Relaxed structures from a DFT study of these cases:
- a Ga vacancy with added 2 H near the interface of SiO2 on the polar faces of GaN
- a Ga vacancy near the interface of SiO2 on the polar faces of GaN

They can include metastable forms and reference structures, such as a clean host or a free molecule. Learned potentials proposed many of the starting structures, and made any amorphous part.

A periodic cell (Ga78H8N75O73Si33, charge -1), relaxed in r2SCAN:
267
Lattice="11.4786 0 0 -0.4415 11.4701 0 0.483 -0.349 25.1699" pbc="T T T"
N 2.29 8.885 0.417
N 8.452 7.242 0.497
N 4.589 11.149 0.581
N 9.372 4.22 0.684
N 6.242 4.92 0.724
N 3.213 5.771 0.7
N 0.105 6.515 0.701
N 5.405 8.049 0.668
N 1.882 0.501 0.832
N 1.001 3.509 0.834
N 10.704 9.602 0.808
N 7.719 10.388 0.818
N 10.309 1.226 0.889
N 7.192 1.965 0.872
N 4.104 2.764 0.944
Ga 1.868 7.099 1.25
Ga 10.247 7.776 1.244
Ga 4.064 9.385 1.201
Ga 3.715 0.923 1.333
Ga 8.007 5.471 1.256
Ga 7.191 8.586 1.315
Ga 1.021 10.13 1.311
Ga 6.755 0.152 1.363
Ga 8.97 2.47 1.424
Ga 2.755 4.034 1.425
Ga 11.112 4.777 1.355
Ga 4.99 6.24 1.357
Ga 0.558 1.745 1.488
Ga 5.874 3.225 1.507
Ga 9.449 10.927 1.478
N 8.053 5.539 3.241
N 1.887 7.088 3.224
N 10.243 7.82 3.228
N 4.083 9.36 3.193
N 6.749 0.167 3.316
N 3.676 0.935 3.306
N 11.138 4.767 3.309
N 4.979 6.297 3.293
N 7.184 8.579 3.262
N 1.015 10.113 3.265
N 0.579 1.723 3.403
N 8.946 2.482 3.371
N 5.866 3.234 3.416
N 2.76 4.019 3.353
N 9.414 10.89 3.397
Ga 3.205 5.816 3.931
Ga 0.112 6.569 3.896
Ga 8.502 7.304 3.927
Ga 5.403 8.095 3.908
Ga 2.343 8.854 3.918
Ga 10.735 9.583 3.941
Ga 4.541 11.121 3.943
Ga 1.911 0.422 3.95
Ga 10.283 1.216 4.01
Ga 7.186 1.943 4
Ga 4.083 2.722 3.988
Ga 0.993 3.518 3.991
Ga 9.367 4.283 3.96
Ga 6.309 5.039 3.968
Ga 7.63 10.364 3.951
N 1.9 0.428 5.895
N 10.285 1.214 5.949
N 7.176 1.964 5.931
N 4.085 2.741 5.931
N 0.994 3.51 5.92
N 9.364 4.291 5.909
N 6.301 5.048 5.911
N 3.218 5.812 5.869
N 0.117 6.571 5.862
N 8.502 7.322 5.888
N 5.419 8.095 5.87
N 2.345 8.859 5.862
N 10.739 9.602 5.89
N 7.633 10.375 5.896
N 4.551 11.137 5.887
Ga 3.664 0.935 6.542
Ga 8.939 2.495 6.541
Ga 2.759 4.041 6.536
Ga 11.142 4.787 6.525
Ga 4.975 6.323 6.536
Ga 1.896 7.082 6.51
Ga 10.265 7.835 6.541
Ga 7.175 8.6 6.524
Ga 1.027 10.12 6.549
Ga 9.407 10.875 6.53
Ga 6.75 0.175 6.56
Ga 0.595 1.711 6.553
Ga 5.863 3.263 6.559
Ga 8.044 5.556 6.593
Ga 4.105 9.361 6.603
N 1.901 7.077 8.44
N 6.77 0.193 8.506
N 3.661 0.971 8.481
N 0.611 1.709 8.509
N 8.929 2.495 8.467
N 5.863 3.284 8.505
N 2.737 4.056 8.466
N 11.138 4.778 8.463
N 4.954 6.23 8.49
N 10.245 7.849 8.504
N 7.265 8.647 8.48
N 4.084 9.396 8.492
N 1.014 10.138 8.505
N 9.427 10.885 8.472
N 8.028 5.555 8.557
H 5.072 7.181 8.847
H 6.315 8.51 8.834
Ga 10.274 1.225 9.036
Ga 0.145 6.57 9.048
Ga 7.168 1.987 9.149
Ga 4.065 2.776 9.059
Ga 0.996 3.521 9.12
Ga 9.379 4.26 9.138
Ga 2.38 8.847 9.109
Ga 10.754 9.634 9.145
Ga 4.544 11.128 9.093
Ga 1.942 0.423 9.172
Ga 3.182 5.807 9.196
Ga 8.48 7.322 9.209
Ga 7.681 10.426 9.179
Ga 6.275 5.031 9.284
N 10.28 1.224 10.936
N 4.023 2.8 10.942
N 0.169 6.566 10.955
N 2.383 8.83 11.048
N 7.157 1.976 11.101
N 0.964 3.499 11.094
N 9.381 4.223 11.056
N 3.236 5.809 11.11
N 10.821 9.604 11.146
N 7.746 10.394 11.108
N 4.552 11.165 11.066
N 8.515 7.32 11.195
N 1.969 0.442 11.259
N 6.25 4.993 11.286
Ga 4.199 9.298 11.374
Ga 0.538 1.681 11.496
Ga 10.327 7.798 11.455
N 5.512 8.059 11.518
Ga 6.792 0.165 11.702
Ga 3.799 1.066 11.707
Ga 8.949 2.446 11.719
Ga 5.752 3.152 11.736
Ga 11.134 4.82 11.651
Ga 9.52 10.935 11.722
Ga 2.749 4.045 11.781
Ga 8.068 5.478 11.79
Ga 1.908 7.058 11.806
Ga 1.133 10.065 11.883
Ga 4.933 6.324 12.029
Ga 7.24 8.66 11.961
O 4.894 2.048 13.195
O 10.753 0.04 13.305
H 2.671 3.925 13.299
H 1.723 6.976 13.311
O 6.631 -0.165 13.444
O 11.049 5.397 13.362
O 9.002 2.005 13.476
O 8.378 5.253 13.54
O 1.429 9.696 13.63
O 7.583 9.047 13.723
O 4.748 6.185 13.865
Si 9.775 0.864 14.33
Si 9.776 5.357 14.329
Si 7.043 10.39 14.456
Si 4.951 2.402 14.804
O 6.117 3.548 14.9
O 3.188 8.049 14.93
Si 2.348 9.435 14.914
O 3.454 10.633 14.951
O 8.318 11.259 15.001
Si 3.9 6.61 15.164
O 3.497 2.932 15.283
O 9.927 4.118 15.342
O 9.733 6.712 15.258
O 2.726 5.487 15.417
O 10.656 1.571 15.494
O 5.36 1.157 15.741
O 5.994 10.166 15.693
O 0.935 3.472 15.792
Si 2.462 3.986 15.956
O 7.441 5.721 16.032
Si 4.655 11.038 15.963
Si 10.874 3.063 16.086
Si 6.825 4.208 16.205
O 1.476 9.483 16.269
Si 8.608 6.823 16.405
O 4.779 6.722 16.573
O 8.223 8.397 16.633
O 7.873 3.148 16.828
O 10.458 9.85 16.886
O 5.64 4.375 17.307
O 2.704 3.991 17.537
Si 0.466 9.56 17.494
Si 8.979 9.557 17.491
O 4.153 10.769 17.481
O 10.36 3.079 17.648
O 8.027 10.848 17.736
Si 5.29 5.86 17.868
O 9.163 6.359 17.863
Si 8.803 3.057 18.158
O 0.502 8.157 18.332
O 0.916 10.777 18.493
O 6.634 6.349 18.689
Si 2.757 4.802 18.912
Si 4.798 -0.215 19.007
O 8.498 1.697 18.963
O 4.093 5.727 18.951
O 9.331 9.081 19.01
Si 7.937 0.189 19.051
O 1.465 5.76 19.104
Si 8.17 5.888 19.059
O 6.347 0.178 19.181
O 8.382 4.279 19.155
O 3.944 1.147 19.256
Si 0.994 7.234 19.57
Si 1.142 -0.197 20.029
O 2.811 3.62 19.995
O 3.924 10.031 20.002
O 2.28 7.942 20.248
O 1.627 1.32 20.325
Si 3.085 2.063 20.29
Si 9.404 10.016 20.339
O 8.068 10.916 20.385
O 10.617 11.085 20.378
O 8.623 6.568 20.452
O 11.26 7.018 20.648
Si 2.801 9.314 20.93
O 1.544 10.328 21.031
Si 9.803 7.297 21.286
O 9.569 8.891 21.47
O 3.957 2.179 21.644
O 5.342 0.039 22.319
O 3.217 8.926 22.459
Si 4.835 1.482 22.785
O 9.671 6.73 22.828
O 5.736 8.975 23.379
O 6.053 2.251 23.54
O 4.906 4.473 23.498
O 11.071 4.589 23.526
O 2.32 5.083 23.54
O 1.086 7.681 23.509
O 9.771 2.244 23.604
O 8.358 4.421 23.611
O 6.981 6.585 23.64
O 1.121 1.223 23.714
O 7.789 -0.228 23.779
O 4.287 6.923 23.779
Si 2.263 8.728 23.773
O 8.337 8.659 23.793
Ga 5.603 10.713 23.764
O 9.917 10.679 23.799
O 3.7 1.058 23.935
Ga 6.598 4.019 23.947
Ga 0.746 5.922 23.912
Si 8.534 7.074 23.927
O 1.635 10.235 23.854
Si 9.787 3.785 24.03
Ga 10.858 0.919 24.088
Si 3.772 5.405 24.075
Si 5.739 7.579 24.069
Si 2.309 0.31 24.245
Si 8.451 10.192 24.218
H 7.65 1.586 25.016
H 1.49 3.11 24.98
H 11.134 9.37 24.962
H 4.658 2.443 25.099

A periodic cell (Ga78H8N75O73Si33, charge -1), relaxed in r2SCAN:
267
Lattice="11.4786 0 0 -0.4415 11.4701 0 0.483 -0.349 25.1699" pbc="T T T"
N 2.289 8.887 0.419
N 8.452 7.243 0.5
N 4.589 11.151 0.584
N 9.372 4.22 0.684
N 6.242 4.92 0.723
N 3.213 5.772 0.698
N 0.104 6.515 0.701
N 5.405 8.051 0.668
N 1.881 0.503 0.836
N 1.002 3.51 0.835
N 10.702 9.604 0.81
N 7.718 10.39 0.821
N 10.309 1.227 0.892
N 7.192 1.965 0.874
N 4.104 2.766 0.945
Ga 1.868 7.098 1.248
Ga 10.247 7.776 1.245
Ga 4.064 9.386 1.202
Ga 3.715 0.926 1.333
Ga 8.007 5.471 1.257
Ga 7.192 8.587 1.316
Ga 1.019 10.132 1.311
Ga 6.755 0.153 1.366
Ga 8.969 2.471 1.426
Ga 2.756 4.037 1.428
Ga 11.112 4.777 1.356
Ga 4.99 6.24 1.355
Ga 0.557 1.747 1.491
Ga 5.875 3.226 1.509
Ga 9.448 10.928 1.483
N 8.056 5.538 3.239
N 1.888 7.088 3.221
N 10.246 7.821 3.229
N 4.083 9.361 3.197
N 6.75 0.168 3.321
N 3.674 0.94 3.308
N 11.14 4.767 3.31
N 4.981 6.297 3.289
N 7.186 8.579 3.263
N 1.011 10.118 3.266
N 0.578 1.726 3.407
N 8.946 2.482 3.373
N 5.867 3.235 3.417
N 2.762 4.023 3.354
N 9.411 10.891 3.402
Ga 3.211 5.82 3.939
Ga 0.115 6.568 3.896
Ga 8.504 7.301 3.926
Ga 5.406 8.088 3.907
Ga 2.336 8.854 3.906
Ga 10.732 9.584 3.941
Ga 4.54 11.129 3.935
Ga 1.91 0.426 3.951
Ga 10.283 1.217 4.015
Ga 7.186 1.946 4.005
Ga 4.085 2.729 3.993
Ga 0.997 3.522 3.996
Ga 9.368 4.283 3.961
Ga 6.311 5.042 3.974
Ga 7.628 10.361 3.957
N 1.899 0.434 5.899
N 7.177 1.96 5.936
N 4.088 2.748 5.935
N 1 3.512 5.924
N 9.37 4.287 5.908
N 6.311 5.049 5.904
N 3.221 5.822 5.868
N 0.122 6.572 5.862
N 8.508 7.319 5.884
N 5.419 8.095 5.867
N 2.333 8.865 5.857
N 10.737 9.604 5.893
N 7.629 10.369 5.905
N 4.545 11.144 5.89
N 10.286 1.211 5.954
Ga 3.66 0.95 6.54
Ga 8.94 2.494 6.543
Ga 2.767 4.058 6.548
Ga 11.146 4.786 6.526
Ga 1.902 7.078 6.513
Ga 10.27 7.831 6.54
Ga 7.177 8.585 6.527
Ga 4.098 9.359 6.5
Ga 1.018 10.129 6.543
Ga 9.402 10.873 6.535
Ga 6.752 0.174 6.564
Ga 0.594 1.718 6.558
Ga 5.869 3.275 6.569
Ga 8.048 5.551 6.593
Ga 4.982 6.312 6.617
N 1.91 7.084 8.445
N 6.769 0.177 8.517
N 3.664 0.956 8.486
N 0.609 1.71 8.516
N 8.934 2.485 8.47
N 5.878 3.272 8.51
N 2.741 4.068 8.473
N 11.14 4.774 8.464
N 4.989 6.303 8.497
N 10.272 7.847 8.503
N 7.277 8.612 8.484
N 4.03 9.427 8.452
N 1.018 10.151 8.508
N 9.413 10.873 8.48
N 8.046 5.546 8.553
H 6.391 8.243 8.843
H 4.638 8.662 8.763
Ga 10.272 1.217 9.043
Ga 4.075 2.796 9.052
Ga 1.01 3.534 9.119
Ga 9.378 4.255 9.138
Ga 0.162 6.556 9.05
Ga 2.296 8.835 9.145
Ga 10.748 9.634 9.146
Ga 4.557 11.184 9.136
Ga 1.938 0.439 9.186
Ga 7.174 1.992 9.153
Ga 6.232 5.1 9.245
Ga 3.291 5.858 9.181
Ga 8.517 7.301 9.199
Ga 7.665 10.391 9.193
N 10.283 1.224 10.946
N 4.025 2.809 10.936
N 0.169 6.571 10.958
N 7.158 1.979 11.107
N 0.968 3.511 11.092
N 9.383 4.224 11.058
N 3.238 5.825 11.112
N 2.382 8.848 11.066
N 10.819 9.608 11.146
N 7.74 10.397 11.118
N 4.544 11.176 11.087
N 8.512 7.325 11.193
N 1.969 0.453 11.27
N 6.247 5.012 11.28
Ga 0.541 1.701 11.486
Ga 10.324 7.799 11.458
Ga 4.173 9.335 11.511
N 5.488 8.103 11.577
Ga 6.797 0.176 11.72
Ga 3.796 1.095 11.732
Ga 8.951 2.451 11.725
Ga 5.755 3.176 11.716
Ga 11.133 4.825 11.652
Ga 9.514 10.936 11.727
Ga 2.755 4.063 11.772
Ga 8.061 5.479 11.783
Ga 1.908 7.053 11.811
Ga 1.115 10.08 11.897
Ga 4.931 6.336 12.024
Ga 7.24 8.664 11.976
O 4.885 2.041 13.193
O 10.73 0.006 13.323
H 2.678 3.92 13.29
H 1.715 7.001 13.316
O 11.052 5.396 13.366
O 8.995 1.99 13.477
O 8.38 5.256 13.534
O 6.167 11.279 13.451
O 1.431 9.697 13.636
O 7.599 9.048 13.737
O 4.746 6.19 13.866
Si 9.764 0.852 14.338
Si 9.774 5.353 14.328
Si 7.036 10.381 14.469
Si 4.945 2.396 14.803
O 6.112 3.54 14.899
O 3.183 8.046 14.94
Si 2.343 9.431 14.924
O 8.734 -0.201 15.021
O 3.451 10.628 14.953
Si 3.899 6.606 15.167
O 3.491 2.925 15.284
O 9.921 4.107 15.334
O 9.733 6.703 15.264
O 2.725 5.482 15.42
O 10.655 1.563 15.493
O 5.357 1.151 15.74
O 5.984 10.153 15.704
O 0.93 3.47 15.791
Si 2.457 3.982 15.957
O 7.438 5.711 16.032
Si 4.649 11.034 15.969
Si 10.869 3.057 16.083
Si 6.82 4.199 16.204
O 1.469 9.484 16.275
Si 8.605 6.812 16.408
O 4.776 6.718 16.578
O 8.218 8.385 16.639
O 7.866 3.138 16.829
O 10.45 9.843 16.89
O 5.634 4.367 17.305
O 2.698 3.983 17.538
Si 8.972 9.546 17.496
Si 0.458 9.558 17.501
O 4.141 10.771 17.485
O 10.355 3.074 17.645
O 8.017 10.834 17.742
Si 5.286 5.851 17.87
O 9.16 6.347 17.866
Si 8.798 3.047 18.158
O 0.499 8.156 18.339
O 0.906 10.778 18.497
O 6.631 6.337 18.693
Si 2.751 4.795 18.912
Si 4.79 -0.216 19.012
O 8.496 1.685 18.962
O 4.09 5.716 18.953
O 9.327 9.072 19.016
Si 7.93 0.18 19.053
O 1.461 5.756 19.102
Si 8.167 5.877 19.063
O 6.34 0.175 19.182
O 8.378 4.267 19.158
O 3.938 1.145 19.264
Si 0.992 7.229 19.574
Si 1.133 -0.203 20.035
O 2.799 3.615 19.998
O 3.916 10.029 20.004
O 1.621 1.312 20.336
Si 3.076 2.059 20.297
O 2.279 7.934 20.254
Si 9.397 10.009 20.343
O 8.059 10.907 20.389
O 10.607 11.081 20.383
O 8.622 6.558 20.456
O 11.258 7.013 20.652
Si 2.795 9.309 20.933
O 1.532 10.316 21.032
Si 9.8 7.29 21.289
O 9.564 8.883 21.474
O 3.948 2.179 21.652
O 5.343 0.042 22.319
O 3.215 8.928 22.462
Si 4.833 1.483 22.788
O 9.67 6.728 22.832
O 5.736 8.977 23.379
O 6.05 2.253 23.543
O 4.907 4.477 23.495
O 11.071 4.588 23.526
O 2.32 5.085 23.538
O 1.085 7.682 23.511
O 9.771 2.243 23.604
O 8.357 4.42 23.609
O 6.981 6.586 23.642
O 1.122 1.225 23.716
O 7.789 -0.227 23.78
O 4.287 6.926 23.78
Si 2.261 8.729 23.776
O 8.337 8.661 23.797
Ga 5.603 10.714 23.764
O 9.916 10.68 23.8
O 3.702 1.053 23.94
Ga 6.598 4.021 23.948
Ga 0.745 5.922 23.911
Si 8.534 7.076 23.93
O 1.631 10.235 23.857
Si 9.787 3.784 24.03
Ga 10.858 0.919 24.091
Si 3.772 5.406 24.073
Si 5.739 7.581 24.069
Si 2.308 0.311 24.248
Si 8.45 10.194 24.22
H 7.65 1.585 25.018
H 1.491 3.11 24.981
H 11.13 9.373 24.964
H 4.66 2.445 25.1

A periodic cell (Ga78H8N75O73Si33, charge -1), relaxed in r2SCAN:
267
Lattice="11.4786 0 0 -0.4415 11.4701 0 0.483 -0.349 25.1699" pbc="T T T"
N 2.293 8.891 0.425
N 8.456 7.248 0.504
N 4.593 11.157 0.588
N 9.377 4.226 0.69
N 6.247 4.926 0.728
N 3.218 5.777 0.705
N 0.109 6.52 0.71
N 5.409 8.057 0.673
N 1.886 0.506 0.841
N 1.007 3.515 0.842
N 10.707 9.608 0.816
N 7.722 10.396 0.822
N 10.313 1.23 0.897
N 7.197 1.971 0.878
N 4.11 2.771 0.951
Ga 4.07 9.391 1.21
Ga 3.72 0.931 1.339
Ga 8.011 5.477 1.268
Ga 1.873 7.102 1.259
Ga 10.25 7.78 1.256
Ga 7.196 8.592 1.323
Ga 1.023 10.135 1.319
Ga 6.761 0.159 1.371
Ga 8.975 2.476 1.432
Ga 2.762 4.042 1.435
Ga 11.117 4.782 1.365
Ga 4.995 6.247 1.364
Ga 0.561 1.751 1.497
Ga 5.881 3.233 1.516
Ga 9.451 10.931 1.49
N 8.061 5.544 3.247
N 1.895 7.091 3.231
N 10.25 7.825 3.237
N 4.091 9.365 3.203
N 6.758 0.172 3.323
N 3.681 0.944 3.314
N 11.146 4.771 3.317
N 4.988 6.303 3.295
N 7.192 8.584 3.265
N 1.018 10.12 3.274
N 0.585 1.729 3.412
N 8.954 2.487 3.377
N 5.875 3.241 3.423
N 2.769 4.027 3.362
N 9.418 10.894 3.407
Ga 3.221 5.825 3.949
Ga 0.119 6.574 3.905
Ga 8.505 7.31 3.946
Ga 5.419 8.092 3.924
Ga 2.346 8.857 3.913
Ga 4.551 11.132 3.938
Ga 1.917 0.429 3.955
Ga 10.289 1.219 4.02
Ga 7.194 1.95 4.008
Ga 4.093 2.733 3.997
Ga 1.004 3.526 4
Ga 9.373 4.289 3.967
Ga 6.316 5.05 3.985
Ga 10.737 9.587 3.951
Ga 7.633 10.361 3.97
N 1.909 0.435 5.905
N 7.188 1.968 5.939
N 4.098 2.75 5.94
N 1.008 3.514 5.929
N 9.378 4.292 5.913
N 6.314 5.056 5.916
N 3.233 5.824 5.878
N 0.128 6.577 5.871
N 8.508 7.326 5.895
N 5.43 8.099 5.875
N 2.346 8.866 5.866
N 10.745 9.605 5.904
N 7.637 10.375 5.906
N 4.558 11.15 5.894
N 10.296 1.215 5.959
Ga 3.672 0.952 6.536
Ga 8.952 2.499 6.546
Ga 2.777 4.059 6.547
Ga 11.153 4.79 6.526
Ga 1.909 7.077 6.513
Ga 4.117 9.361 6.499
Ga 1.028 10.127 6.543
Ga 9.404 10.875 6.544
Ga 6.773 0.178 6.563
Ga 0.602 1.719 6.558
Ga 5.881 3.279 6.569
Ga 8.055 5.562 6.597
Ga 4.995 6.331 6.638
Ga 10.264 7.833 6.555
Ga 7.179 8.599 6.628
N 6.799 0.191 8.517
N 3.681 0.953 8.486
N 0.63 1.707 8.522
N 8.953 2.495 8.476
N 5.892 3.264 8.514
N 2.747 4.052 8.476
N 11.152 4.771 8.467
N 4.977 6.272 8.522
N 1.922 7.069 8.45
N 10.284 7.837 8.518
N 7.239 8.643 8.515
N 4.079 9.418 8.465
N 1.055 10.136 8.513
N 9.449 10.898 8.487
N 8.053 5.55 8.56
H 4.812 8.727 8.681
Ga 10.289 1.224 9.041
Ga 4.09 2.79 9.045
Ga 0.165 6.554 9.044
Ga 7.197 1.989 9.145
Ga 1.017 3.529 9.112
Ga 9.386 4.269 9.135
Ga 2.339 8.813 9.126
Ga 10.762 9.63 9.123
Ga 4.592 11.192 9.1
Ga 1.956 0.43 9.173
Ga 6.248 5.089 9.224
Ga 3.284 5.831 9.175
Ga 8.432 7.362 9.156
Ga 7.679 10.341 9.162
H 5.639 7.892 10.438
N 4.04 2.801 10.934
N 10.305 1.232 10.952
N 0.185 6.561 10.96
N 7.175 1.972 11.108
N 0.981 3.51 11.093
N 9.394 4.22 11.062
N 3.241 5.812 11.12
N 2.397 8.831 11.073
N 10.834 9.604 11.131
N 7.764 10.397 11.127
N 4.57 11.178 11.073
N 8.519 7.318 11.194
N 1.987 0.443 11.272
N 6.257 5 11.291
Ga 10.332 7.794 11.409
Ga 4.147 9.38 11.448
Ga 0.565 1.7 11.473
N 5.519 8.06 11.452
Ga 6.828 0.175 11.721
Ga 3.806 1.089 11.729
Ga 8.966 2.448 11.727
Ga 5.772 3.157 11.707
Ga 11.142 4.819 11.655
Ga 9.542 10.942 11.708
Ga 2.759 4.04 11.767
Ga 8.079 5.475 11.779
Ga 1.905 7.034 11.821
Ga 1.11 10.075 11.89
Ga 4.917 6.239 12.04
Ga 7.331 8.673 11.963
O 4.889 2.022 13.193
O 10.727 -0.026 13.329
H 2.717 3.916 13.288
H 1.734 6.989 13.328
O 11.063 5.374 13.374
O 6.106 11.203 13.43
O 8.957 1.937 13.47
O 8.384 5.246 13.533
O 1.423 9.683 13.627
O 7.46 8.953 13.756
O 4.766 6.293 13.864
Si 9.742 0.809 14.33
Si 9.778 5.339 14.327
Si 6.979 10.332 14.469
Si 4.936 2.385 14.801
O 6.088 3.545 14.895
Si 2.317 9.439 14.93
O 3.153 8.05 14.97
O 3.428 10.634 14.95
O 8.265 11.201 14.978
Si 3.886 6.619 15.177
O 3.477 2.9 15.281
O 9.911 4.084 15.324
O 9.732 6.687 15.267
O 2.741 5.457 15.379
O 10.616 1.533 15.494
O 5.357 1.144 15.74
O 5.946 10.137 15.721
O 0.919 3.441 15.776
Si 2.445 3.967 15.942
O 7.425 5.707 16.027
Si 4.62 11.034 15.977
Si 10.854 3.029 16.073
Si 6.807 4.197 16.201
O 1.441 9.507 16.275
Si 8.595 6.805 16.404
O 4.76 6.711 16.585
O 8.209 8.38 16.626
O 7.853 3.133 16.819
O 10.431 9.849 16.889
O 5.622 4.362 17.304
O 2.679 3.999 17.522
Si 8.953 9.543 17.49
Si 0.436 9.569 17.506
O 4.099 10.775 17.487
O 10.343 3.057 17.635
O 7.994 10.83 17.728
Si 5.273 5.842 17.877
O 9.146 6.344 17.863
Si 8.786 3.039 18.149
O 0.486 8.163 18.335
O 0.883 10.786 18.503
O 6.619 6.329 18.694
Si 2.73 4.793 18.907
Si 4.764 -0.214 19.014
Si 7.908 0.174 19.043
O 8.476 1.679 18.95
O 4.075 5.706 18.956
O 9.306 9.071 19.009
O 8.368 4.26 19.148
O 1.444 5.76 19.091
Si 8.157 5.871 19.062
O 6.317 0.17 19.165
O 3.918 1.149 19.265
Si 0.978 7.232 19.57
Si 1.112 -0.206 20.046
O 2.769 3.608 19.986
O 3.894 10.033 20.007
O 2.271 7.929 20.247
Si 3.06 2.059 20.306
Si 9.375 10.007 20.34
O 1.609 1.304 20.356
O 8.034 10.901 20.377
O 10.584 11.081 20.383
O 8.614 6.548 20.454
O 11.245 7.017 20.647
Si 2.779 9.303 20.936
O 1.506 10.298 21.033
Si 9.787 7.287 21.29
O 9.542 8.88 21.467
O 3.945 2.188 21.651
O 5.339 0.049 22.323
O 3.209 8.921 22.459
Si 4.832 1.492 22.79
O 9.663 6.73 22.832
O 5.733 8.983 23.382
O 6.052 2.261 23.539
O 4.91 4.484 23.499
O 11.072 4.598 23.53
O 2.324 5.09 23.544
O 1.084 7.687 23.519
O 9.778 2.25 23.608
O 8.361 4.424 23.613
O 6.981 6.592 23.646
O 1.124 1.226 23.72
O 7.792 -0.223 23.778
O 4.288 6.932 23.786
Si 2.265 8.73 23.784
O 8.339 8.665 23.799
Ga 5.604 10.722 23.768
O 9.918 10.685 23.799
O 3.701 1.068 23.943
Ga 0.75 5.926 23.924
Si 8.534 7.08 23.937
O 1.645 10.241 23.858
Si 9.79 3.79 24.037
Ga 6.601 4.028 23.955
Ga 10.86 0.923 24.098
Si 3.775 5.412 24.081
Si 5.74 7.588 24.075
Si 8.453 10.199 24.224
Si 2.312 0.316 24.255
H 7.656 1.593 25.022
H 1.497 3.115 24.988
H 11.135 9.375 24.969
H 4.667 2.45 25.106
